- ALD surface step BH₃* + F* → BH₂* + HF* on Mo(110) with 7.1 nm⁻² of preadsorbed F, simulation cell of 1.12 nm² in the surface plane: r2SCAN+rVV10//rev-vdW-DF2 (remark: not checked against measurements; the layer rearranges into a higher form than its reference, and a lower one may exist; an adsorbed state may be short-lived) reaction energy (each species adsorbed separately) 0.94 eV
- Ta2N in P-3m1, randomly placed Ti atoms on Ta sites, 12.1 per 100 lattice sites, or 18% of the Ta sites: PBEsol density 14.0 g/cm³, volume change from the perfect crystal with as many sites (uncertain by 0.5 points or more) -1.6 %
- interstitial Cu inside the layer in free-standing monolayer InSe: dielectric-dependent range-separated hybrid r2SCAN (remark: a shallow level, mostly set by the cell's size; depends on the cell's size; the same atoms are lower as another defect; such values missed their lab check) transition level above valence band (+1/0) 2.41 eV, transition level below conduction band (+1/0) 0.77 eV, transition level relative to the vacuum level (+1/0) -4.53 eV
- bare (0001) face of ruthenium, reaction [C5H6O2]H* + HfCp(NMe2)3 → [C5H6O2]Hf(C5H5)(NMe2)2* + HNMe2 (HfCp(NMe2)3 = (cyclopentadienyl)tris(dimethylamido)hafnium) at a full inhibitor layer of acetylacetone (enol) (bound by Hacac → C5H7O2* + ½ H2; 2.5 per nm²), in-plane cell area 1.57 nm², pressure of the gas 10 Pa: transition-state theory on optB88-vdW//r2SCAN+rVV10 (remark: not checked against measurements; with estimated vibrations) Arrhenius activation energy of the reaction from the adsorbed state (250 °C) 0.67 eV, log10 of the rate constant of the reaction from the adsorbed state in s⁻¹ (250 °C) 1.9, log10 of the reverse rate constant in s⁻¹ (250 °C) 4.2, log10 of the reaction probability per collision (250 °C) -6.7
- CuAu-I ordered InGaAs₂ in P4̄m2, Sb–vacancy pair moving on the As sublattice, an ordered alloy, path: the lowest for long-range travel, charge +1: r2SCAN (remark: a rival form or path lies close; not checked against measurements) migration barrier at a hydrostatic volume change of -1.5% 2.614 eV, migration barrier at a hydrostatic volume change of +1.5% 2.610 eV, migration barrier at -2% biaxial strain in the (001) plane 2.441 eV, migration barrier at -1% strain under uniaxial stress along [100] of the tetragonal cell in the most favourable orientation 2.609 eV, migration barrier at +1% strain under uniaxial stress along [100] of the tetragonal cell in the most favourable orientation 2.684 eV
- the gas-phase reaction SeBr2 + H2O → SeBr(OH) + HBr: PBE0-D3(BJ) magnitude of the transition state's imaginary frequency 593 cm-1, O-H distance in the transition state (breaking bond) 1.196 Å, Se-Br distance in the transition state (breaking bond) 2.913 Å, Br-H distance in the transition state (forming bond) 1.705 Å, Se-O distance in the transition state (forming bond) 1.899 Å
- amorphous In-Ga oxide (In:Ga = 1:2), O vacancy holding one H (charge 0; as H on metal; the missing O was bonded to 2 In and 1 Ga; nearest metals Ga at 1.6 Å, In at 2.2 Å, In at 2.7 Å, Ga at 3.1 Å and Ga at 3.4 Å): HSE06 on r2SCAN geometries (remark: not checked against measurements; a learned potential made the glass; this form is never the stable one in HSE06) standard deviation of the whole ESR pattern from In, Ga and H hyperfine splittings 937.1 mT, standard deviation of the whole ESR pattern from In, Ga and H hyperfine splittings (without the nucleus that adds most) 29.8 mT, participation ratio of the spin (as a share of a cell of about 180 atoms) 0.022
- oxygen vacancy in amorphous indium–gallium–zinc oxide (In:Ga:Zn atomic ratio 1:2:1), N = 171 atoms, sample 3: HSE06 (relaxed in HSE06) + transition-state theory with r2SCAN prefactors (remark: a learned potential made the glass; not checked against measurements; the highest saddle's energy is only estimated; corrected for the glass's own relaxation) log10 of the defect's diffusivity in cm²/s (at 100 °C, Fermi level at the conduction band minimum, with trapping at charge 0) -23.1, log10 of the defect's diffusivity in cm²/s (at 200 °C, Fermi level at the conduction band minimum, with trapping at charge 0) -18.6, log10 of the defect's diffusivity in cm²/s (at 300 °C, Fermi level at the conduction band minimum, with trapping at charge 0) -15.8, log10 of the defect's diffusivity in cm²/s (at 400 °C, Fermi level at the conduction band minimum, with trapping at charge 0) -13.7